ordered MgS0.5Se0.25Te0.25 (Amm2, #38) was studied in SevenNet-0+D3(BJ) (machine-learned potential), where its frequency of the lowest Γ-point optical mode (negative values denote imaginary frequencies) equals 46.62 1/cm. ordered NaBa0.5Sr0.5As (P-4m2, #115) was studied in PET-OMAD-S (machine-learned potential), where its frequency of the lowest Γ-point optical mode (negative values denote imaginary frequencies) equals 57.58 1/cm. CaIrSn (P4/nmm, #129) was studied in DFT-PBEsol, where its frequency of the lowest Γ-point optical mode (negative values denote imaginary frequencies) equals 84.95 1/cm. Within rVV10, tetradymite (Bi2Te2S) (uniaxial ε_[11-20] = -3%, ε⊥ = 0) is found to have a frequency of the lowest Γ-point optical mode (negative values denote imaginary frequencies) of 35.72 1/cm. Within DFT-r2SCAN, Zn2GaAl3O8 (R-3m) (-1.2% biaxial strain in the (0001) plane) is found to have a frequency of the lowest Γ-point optical mode (negative values denote imaginary frequencies) of 188.8 1/cm, an orientation-averaged phonon thermal conductivity at 300 K of 29.87 W m⁻¹ K⁻¹, an in-plane (⊥ c) lattice thermal conductivity at 300 K of 29.27 W m⁻¹ K⁻¹, a c-axis component of the lattice thermal conductivity tensor at 300 K of 31.07 W m⁻¹ K⁻¹ and a mean phonon thermal conductivity κph at 300 K, excluding phonon-isotope scattering of 30.65 W m⁻¹ K⁻¹. Within DFT-r2SCAN, ordered Sn0.125Ge0.25Si0.625 (Pmm2, #25) (ε_biax = -2.4% in the (100) plane) is found to have a frequency of the lowest Γ-point optical mode (negative values denote imaginary frequencies) of 71.81 1/cm. Ca3GaO (Pm-3m, #221) (ε_biax = +0.8% in the (001) plane) was studied in DFT-PBEsol (remark: doubtful), where its frequency of the lowest Γ-point optical mode (negative values denote imaginary frequencies) equals 103.7 1/cm. Within SevenNet-0 (machine-learned potential), ordered CdCuSi0.5Ge0.5 (P-6m2, #187) (remark: doubtful: it relaxed to a cell whose proportions differ from the given one's by over 8%) is found to have a frequency of the lowest Γ-point optical mode (negative values denote imaginary frequencies) of -80.48 1/cm.